{"formula": "PuK8O6", "sg": "R-3, No. 148", "xc": "r2SCAN+rVV10", "O-site Vzz [×10²¹ V/m²]": 4.01, "O-site field-gradient asymmetry parameter": 0.45, "O quadrupolar coupling constant CQ (absolute value) [MHz]": 2.48, "frequency of the uppermost O NQR line [MHz]": 0.717}
{"formula": "Rh2NbMg2", "sg": "Cmmm, No. 65", "xc": "r²SCAN", "Mg-site Vzz [×10²¹ V/m²]": 0.63, "Mg-site field-gradient asymmetry parameter": 0.80, "Mg quadrupolar coupling constant CQ (absolute value) [MHz]": 3.04, "frequency of the uppermost Mg NQR line [MHz]": 0.830, "Nb-site Vzz [×10²¹ V/m²]": 0.92, "Nb-site field-gradient asymmetry parameter": 0.30}
{"formula": "C10H16Cl2N2O4", "sg": "P21/c, No. 14", "xc": "r2SCAN+rVV10", "N-site Vzz [×10²¹ V/m²]": 3.11, "N-site field-gradient asymmetry parameter": 0.87, "N quadrupolar coupling constant CQ (absolute value) [MHz]": 1.53, "frequency of the uppermost N NQR line [MHz]": 1.49, "Cl-site Vzz [×10²¹ V/m²]": 34.4, "Cl-site field-gradient asymmetry parameter": 0.13}
{"formula": "BiPbO2I", "sg": "Cmcm, No. 63", "xc": "r²SCAN", "O-site Vzz [×10²¹ V/m²]": -3.48, "O-site field-gradient asymmetry parameter": 0.77, "O quadrupolar coupling constant CQ (absolute value) [MHz]": 2.16, "frequency of the uppermost O NQR line [MHz]": 0.592, "I-site Vzz [×10²¹ V/m²]": 9.21, "I-site field-gradient asymmetry parameter": 0.04}
{"formula": "Sn3ZnRh4La2", "sg": "P-4m2, No. 115", "xc": "r²SCAN", "La-site Vzz [×10²¹ V/m²]": -3.37, "La-site field-gradient asymmetry parameter": 0.45, "La quadrupolar coupling constant CQ (absolute value) [MHz]": 16.8, "frequency of the uppermost La NQR line [MHz]": 3.52, "Zn-site Vzz [×10²¹ V/m²]": 2.13, "Zn-site field-gradient asymmetry parameter": 0.00}
{"formula": "AlCu5Pt6", "sg": "Cmmm, No. 65", "xc": "r²SCAN", "Al-site Vzz [×10²¹ V/m²]": -1.01, "Al-site field-gradient asymmetry parameter": 0.74, "Al quadrupolar coupling constant CQ (absolute value) [MHz]": 3.57, "frequency of the uppermost Al NQR line [MHz]": 0.987}
{"formula": "NpTh3N6", "sg": "R-3, No. 148", "xc": "r²SCAN", "Th-site Vzz [×10²¹ V/m²]": -34.5, "Th-site field-gradient asymmetry parameter": 0.13, "Th quadrupolar coupling constant CQ (absolute value) [MHz]": 2595, "frequency of the uppermost Th NQR line [MHz]": 776}
{"formula": "SnCa2SbN", "sg": "P4/mmm, No. 123", "xc": "r²SCAN", "Ca-site Vzz [×10²¹ V/m²]": -7.30, "Ca-site field-gradient asymmetry parameter": 0.12, "Ca quadrupolar coupling constant CQ (absolute value) [MHz]": 7.20, "frequency of the uppermost Ca NQR line [MHz]": 1.54, "Sn-site Vzz [×10²¹ V/m²]": -5.29, "Sn-site field-gradient asymmetry parameter": 0.00}
{"formula": "Zn4PdLa5", "sg": "P4/mmm, No. 123", "xc": "r²SCAN", "Pd-site Vzz [×10²¹ V/m²]": -2.06, "Pd-site field-gradient asymmetry parameter": 0.00, "Pd quadrupolar coupling constant CQ (absolute value) [MHz]": 32.9, "frequency of the uppermost Pd NQR line [MHz]": 9.88}
{"formula": "AgLa2RbTe4", "sg": "Cmcm, No. 63", "xc": "r2SCAN+rVV10", "Rb-site Vzz [×10²¹ V/m²]": 1.00, "Rb-site field-gradient asymmetry parameter": 0.84, "Rb quadrupolar coupling constant CQ (absolute value) [MHz]": 3.23, "frequency of the uppermost Rb NQR line [MHz]": 1.79, "Ag-site Vzz [×10²¹ V/m²]": -3.16, "Ag-site field-gradient asymmetry parameter": 0.81}
{"formula": "TaHf3N2", "sg": "Cmcm, No. 63", "xc": "r²SCAN", "Ta-site Vzz [×10²¹ V/m²]": 21.1, "Ta-site field-gradient asymmetry parameter": 0.55, "Ta quadrupolar coupling constant CQ (absolute value) [MHz]": 1619, "frequency of the uppermost Ta NQR line [MHz]": 336}
{"formula": "Co3Y2", "sg": "Immm, No. 71", "xc": "r²SCAN", "Y-site Vzz [×10²¹ V/m²]": -6.76, "Y-site field-gradient asymmetry parameter": 0.97}
{"formula": "Zn4Pd", "sg": "Cmmm, No. 65", "xc": "r²SCAN", "Pd-site Vzz [×10²¹ V/m²]": -5.74, "Pd-site field-gradient asymmetry parameter": 0.40, "Pd quadrupolar coupling constant CQ (absolute value) [MHz]": 91.5, "frequency of the uppermost Pd NQR line [MHz]": 26.7}
{"formula": "CoLi2Br4", "sg": "P2/m, No. 10", "xc": "r2SCAN+U", "Co-site Vzz [×10²¹ V/m²]": 8.03, "Co-site field-gradient asymmetry parameter": 0.23, "Co quadrupolar coupling constant CQ (absolute value) [MHz]": 81.5, "frequency of the uppermost Co NQR line [MHz]": 17.4}
{"formula": "Li2FeVP2O8F2", "sg": "P-1, No. 2", "xc": "r2SCAN+U", "V-site Vzz [×10²¹ V/m²]": -6.67, "V-site field-gradient asymmetry parameter": 0.85, "V quadrupolar coupling constant CQ (absolute value) [MHz]": 8.39, "frequency of the uppermost V NQR line [MHz]": 1.66, "P-site Vzz [×10²¹ V/m²]": -1.49, "P-site field-gradient asymmetry parameter": 0.37}
{"formula": "InK6S4Cl", "sg": "P63mc, No. 186", "xc": "r2SCAN+rVV10", "In-site Vzz [×10²¹ V/m²]": 2.47, "In-site field-gradient asymmetry parameter": 0.00, "In quadrupolar coupling constant CQ (absolute value) [MHz]": 46.1, "frequency of the uppermost In NQR line [MHz]": 7.69, "Cl-site Vzz [×10²¹ V/m²]": -0.73, "Cl-site field-gradient asymmetry parameter": 0.00}
{"formula": "ZrAg2Rb2S4", "sg": "C222, No. 21", "xc": "r2SCAN+rVV10", "Rb-site Vzz [×10²¹ V/m²]": 1.50, "Rb-site field-gradient asymmetry parameter": 0.90, "Rb quadrupolar coupling constant CQ (absolute value) [MHz]": 4.84, "frequency of the uppermost Rb NQR line [MHz]": 2.73, "Zr-site Vzz [×10²¹ V/m²]": -0.062, "Zr-site field-gradient asymmetry parameter": 0.85}
{"formula": "VAgCl6", "sg": "R-3, No. 148", "xc": "r²SCAN", "Ag-site Vzz [×10²¹ V/m²]": -0.61, "Ag-site field-gradient asymmetry parameter": 0.00, "V-site Vzz [×10²¹ V/m²]": 0.79, "V-site field-gradient asymmetry parameter": 0.00, "V quadrupolar coupling constant CQ (absolute value) [MHz]": 0.995, "frequency of the uppermost V NQR line [MHz]": 0.213}
{"formula": "Pd2Ni2Ti2HfAs4", "sg": "Pm, No. 6", "xc": "r²SCAN", "Hf-site Vzz [×10²¹ V/m²]": -6.56, "Hf-site field-gradient asymmetry parameter": 0.63, "Hf quadrupolar coupling constant CQ (absolute value) [MHz]": 535, "frequency of the uppermost Hf NQR line [MHz]": 110}
{"formula": "CaSnO3", "sg": "C2/c", "xc": "r²SCAN", "Ca-site Vzz [×10²¹ V/m²]": -2.78, "Ca-site field-gradient asymmetry parameter": 0.69, "Ca quadrupolar coupling constant CQ (absolute value) [MHz]": 2.74, "frequency of the uppermost Ca NQR line [MHz]": 0.558}
{"formula": "BeCdSe2", "sg": "I-42d, No. 122", "xc": "r²SCAN", "Se-site Vzz [×10²¹ V/m²]": 2.25, "Se-site field-gradient asymmetry parameter": 0.74}
{"formula": "LiTl2ZnCl5", "sg": "Cmc21", "xc": "r2SCAN+rVV10", "Li-site Vzz [×10²¹ V/m²]": 0.059, "Li-site field-gradient asymmetry parameter": 0.45, "Li quadrupolar coupling constant CQ (absolute value) [MHz]": 0.057, "frequency of the uppermost Li NQR line [MHz]": 0.030, "Zn-site Vzz [×10²¹ V/m²]": -2.32, "Zn-site field-gradient asymmetry parameter": 0.39}
{"formula": "Mo2WTe4S2", "sg": "P3m1, No. 156", "xc": "r2SCAN+rVV10", "W-site Vzz [×10²¹ V/m²]": -20.5, "W-site field-gradient asymmetry parameter": 0.00}
{"formula": "Bi4In2Ra3", "sg": "C2/m, No. 12", "xc": "r2SCAN+rVV10", "In-site Vzz [×10²¹ V/m²]": -5.10, "In-site field-gradient asymmetry parameter": 0.25, "In quadrupolar coupling constant CQ (absolute value) [MHz]": 95.3, "frequency of the uppermost In NQR line [MHz]": 15.8}
{"formula": "AlZrSc4", "sg": "Cmmm, No. 65", "xc": "r²SCAN", "Zr-site Vzz [×10²¹ V/m²]": 4.20, "Zr-site field-gradient asymmetry parameter": 0.40, "Zr quadrupolar coupling constant CQ (absolute value) [MHz]": 17.9, "frequency of the uppermost Zr NQR line [MHz]": 5.20, "Al-site Vzz [×10²¹ V/m²]": 0.66, "Al-site field-gradient asymmetry parameter": 0.81}
{"formula": "MgCa3Te4", "sg": "P4/mmm, No. 123", "xc": "r2SCAN+rVV10", "Mg-site Vzz [×10²¹ V/m²]": -0.52, "Mg-site field-gradient asymmetry parameter": 0.00, "Mg quadrupolar coupling constant CQ (absolute value) [MHz]": 2.48, "frequency of the uppermost Mg NQR line [MHz]": 0.744}
{"formula": "Sr3Ge5", "sg": "P-62m, No. 189", "xc": "r²SCAN", "Sr-site Vzz [×10²¹ V/m²]": 2.23, "Sr-site field-gradient asymmetry parameter": 0.91, "Sr quadrupolar coupling constant CQ (absolute value) [MHz]": 16.5, "frequency of the uppermost Sr NQR line [MHz]": 2.55}
{"formula": "MnY2BaS5", "sg": "I4/mcm, No. 140", "xc": "r²SCAN", "Ba-site Vzz [×10²¹ V/m²]": -4.10, "Ba-site field-gradient asymmetry parameter": 0.00, "Ba quadrupolar coupling constant CQ (absolute value) [MHz]": 23.4, "frequency of the uppermost Ba NQR line [MHz]": 11.7, "Y-site Vzz [×10²¹ V/m²]": 1.24, "Y-site field-gradient asymmetry parameter": 0.55}
{"formula": "Fr2LiTaS4", "sg": "Fddd", "xc": "r2SCAN+rVV10", "Ta-site Vzz [×10²¹ V/m²]": -8.54, "Ta-site field-gradient asymmetry parameter": 0.63, "Ta quadrupolar coupling constant CQ (absolute value) [MHz]": 655, "frequency of the uppermost Ta NQR line [MHz]": 134, "S-site Vzz [×10²¹ V/m²]": -0.87, "S-site field-gradient asymmetry parameter": 0.63}
{"formula": "Pa2Na3KSe6", "sg": "C2/m, No. 12", "xc": "r2SCAN+rVV10", "K-site Vzz [×10²¹ V/m²]": 1.37, "K-site field-gradient asymmetry parameter": 0.93, "K quadrupolar coupling constant CQ (absolute value) [MHz]": 2.00, "frequency of the uppermost K NQR line [MHz]": 1.14}
{"formula": "PdMg3Ba", "sg": "Pm-3m, No. 221", "xc": "r²SCAN", "Ba-site Vzz [×10²¹ V/m²]": 0.00, "Mg-site Vzz [×10²¹ V/m²]": -3.11, "Mg-site field-gradient asymmetry parameter": 0.00, "Mg quadrupolar coupling constant CQ (absolute value) [MHz]": 14.9, "frequency of the uppermost Mg NQR line [MHz]": 4.48, "Pd-site Vzz [×10²¹ V/m²]": 0.00}
{"formula": "LaSb2P", "sg": "Pm, No. 6", "xc": "r2SCAN+rVV10", "La-site Vzz [×10²¹ V/m²]": 8.42, "La-site field-gradient asymmetry parameter": 0.63, "La quadrupolar coupling constant CQ (absolute value) [MHz]": 42.0, "frequency of the uppermost La NQR line [MHz]": 8.61, "P-site Vzz [×10²¹ V/m²]": 12.0, "P-site field-gradient asymmetry parameter": 0.01}